## one layer of pseudomorphic Cu on Pt(111)
RPBE results
remark: the added element's arrangement is assumed
vacuum work function: 4.4 eV

## cobalt disilicide (Fm-3m, cubic), (111) cleavage through a layer of substitutional Ni on Co sites, fluorite-type structure, 2.05 Ni per nm² or 1 per 4 primitive cells of the plane, neutral cell, cut between atomic planes 1.53 Å apart, with Si outermost on both sides, with Ni on the relaxed surface after cleaving
r2SCAN meta-GGA results
vacuum work function (of the face with Ni): 5.2 eV